Computed values

otherwise H-terminated Si(001)-(2×1) with rebonded SB steps, reaction SiHCl(g) → SiHCl* (addition to dangling bonds; the Si atom bridges the two sites) at two neighbouring rebonded atoms at a step's foot (bare Si and bare Si), A = 4.73 nm² per surface cell
functional: rev-vdW-DF2//r2SCAN+rVV10
remark: not checked against measurements; its electronic state is in doubt; one of the step's bonds has already formed
adsorption energy before reaction, E(adsorbed) − E(separated): -1.99 eV

beta-Ga2O3, missing gallium atom (V_Ga), charge -1, spin 1, on the Ga site with 4 O at a mean 1.84 Å, about C2h symmetry, nucleus: Ga with 4 O at 1.82 to 1.86 Å, 4.28 Å from the atom with the most spin, mean of 2 alike
functional: HSE06
remark: the isotropic part lacks core polarization
gallium-69 contact hyperfine constant: -2.04 MHz
Ga-69 dipolar hyperfine constant A_dip (A∥ = A_iso + 2A_dip): 0.18 MHz